First-principles data

crystal & space group & case & method & remark & result \\
\hline
BiSbSeTe2 & R3m & sheet, 2 layers & HSE06@PBE & - & calculated band gap 0.7 eV \\
MgAgSb & F-43m & (110) surface, 11.4 Å film & PBE+D3(BJ) & - & density of states within about 0.2 eV of the Fermi level 0.176 states/eV per atom \\
tetragonal caesium superoxide & I4/mmm & (100) face, 11.2 Å thin film & PBE+D3 & - & surface energy 0.3 J/m2 \\
GaB3P4 & P-43m & neutral missing Ga atom (v_{Ga}), 32-site supercell, all Δμ = 0 relative to the elemental phases & r²SCAN & doubtful: it includes the strain energy of another functional's geometry & formation energy 3.0 eV \\